La2MgPt4Si3 (P-4m2) was studied in DFT (r2SCAN), where its ΔH_f equals -1.14 eV atom⁻¹.

Within DFT (r2SCAN), Zr5In3Se (P6_3/mcm) is found to have a real part of the dielectric constant at a wavelength of 633 nm of 2.0 and an imaginary part of the dielectric function at 633 nm of 18.